Calculated properties

* Sc3RhAl3Si2 [P-62m]: DFT (PBEsol) formation energy per atom -0.88 eV/atom
* BaSrCuSi2O7 [P21]: r²SCAN-L (remark: doubtful: it includes the strain energy of another functional's geometry) formation energy per atom -2.70 eV/atom
* Mg2AgGaSe4 [I-42m]: DFT (r2SCAN) formation energy per atom -1.00 eV/atom
* ScGaIn2N4 [Pm, no. 6]: RPA@r²SCAN formation energy per atom -0.57 eV/atom
* TiNb2Ga4 [I4/mmm]: DFT (r2SCAN) formation energy per atom -0.36 eV/atom
* BaSn3O4 [P-62c, no. 190]: DFT (PBEsol) formation energy per atom -1.76 eV/atom
* BaAu3Ge [P4/nmm]: DFT (r2SCAN) formation energy per atom -0.58 eV/atom
* Ti5CrN6 [C2/m, no. 12]: DFT (r2SCAN) (remark: not the ground state; doubtful) formation energy per atom -1.74 eV/atom
* FeCo2Pt [P4mm, no. 99]: optB86b-vdW (remark: doubtful: it includes the strain energy of another functional's geometry) formation energy per atom -0.03 eV/atom
* Hf2Fe2Ir4CoNi3Ga4 [Fmm2]: MACE-MPA-0 (machine-learned potential) formation energy per atom -0.45 eV/atom
* W3MoCr2 [P4/mmm, no. 123]: DFT (r2SCAN) formation energy per atom 0.12 eV/atom
* SrBiSe2F [P4/nmm, no. 129]: r²SCAN+D3(BJ) formation energy per atom -1.98 eV/atom